Formula	Space group	expt.	Method	Result
trigonal Ca₂NCl	P3̄m1	-	SevenNet-0+D3(BJ) (machine-learned potential)	elastic stiffness c44 16.57 GPa
CoTi2	Fm-3m	-	DFT (PBE)	elastic stiffness c44 1.59 GPa; Poisson's ratio (Voigt–Reuss–Hill average) 0.447
tetragonal ordered Sn₀.₅Si₀.₅O₂	P4̄2₁m	-	MACE-MPA-0 (machine-learned potential)	elastic stiffness c44 129.3 GPa
TaNbRu2	P4mm	-	PET-OMat-S (machine-learned potential)	elastic stiffness c44 63.19 GPa; Poisson's ratio (Voigt–Reuss–Hill average) 0.361; longitudinal wave velocity of the polycrystalline aggregate 5.024 km/s; polycrystalline transverse sound velocity 2.341 km/s; θ_D^el 310.4 K
tetragonal CdO (cadmium oxide)	P4₂/mnm	-	DFT (PBEsol)	elastic stiffness c44 14.14 GPa; Poisson's ratio (Voigt–Reuss–Hill average) 0.429
Mg2PbSbBr3	P4/mmm	-	PET-OMat-S (machine-learned potential)	elastic stiffness c44 12.53 GPa
hexagonal Cr₃TaNb₂C₆ (chromium tantalum niobium carbide)	P6̄	-	PET-OMat-S (machine-learned potential)	elastic stiffness c44 115.5 GPa
Hg2STe	R3m	-	Stillinger-Weber (force field)	elastic stiffness c44 16.15 GPa; Poisson's ratio (Voigt–Reuss–Hill average) 0.356; longitudinal wave velocity of the polycrystalline aggregate 3.004 km/s; polycrystalline transverse sound velocity 1.419 km/s; θ_D^el 154.7 K
cubic intermetallic ZnIr	Pm3̄m	-	DFT-LDA	elastic stiffness c44 158.0 GPa; Poisson's ratio (Voigt–Reuss–Hill average) 0.326; longitudinal wave velocity of the polycrystalline aggregate 5.001 km/s; polycrystalline transverse sound velocity 2.542 km/s; θ_D^el 359.8 K
W	Im-3m	C44 = 151 GPa (bcc, single crystal, 298 K), Poisson's ratio = 0.28 (bcc), longitudinal speed of sound = 5200 m/s (typical value), transverse speed of sound = 2840 m/s (bcc), Debye temperature = 388 K (bcc, 0 K, calorimetric)	WC	elastic stiffness c44 149.8 GPa; Poisson's ratio (Voigt–Reuss–Hill average) 0.293; longitudinal wave velocity of the polycrystalline aggregate 5.226 km/s; polycrystalline transverse sound velocity 2.828 km/s; θ_D^el 374.8 K
cubic intermetallic MgLiSn	F4̄3m	-	r2SCAN meta-GGA	elastic stiffness c44 16.79 GPa; Poisson's ratio (Voigt–Reuss–Hill average) 0.323; longitudinal wave velocity of the polycrystalline aggregate 3.868 km/s; polycrystalline transverse sound velocity 1.976 km/s; θ_D^el 236.1 K
rock-salt TiN	-	C44 = 170 GPa (cubic), Poisson's ratio = 0.25, longitudinal speed of sound = 9.4 km/s (Brillouin scattering), transverse speed of sound = 5.72 km/s (Brillouin scattering), Debye temperature = 636 K (B1, calorimetric, computed per mole of metal atoms only, low-temperature specific heat)	DFT (PBE)	elastic stiffness c44 160.6 GPa; Poisson's ratio (Voigt–Reuss–Hill average) 0.230; longitudinal wave velocity of the polycrystalline aggregate 9.880 km/s; polycrystalline transverse sound velocity 5.850 km/s; θ_D^el 908.5 K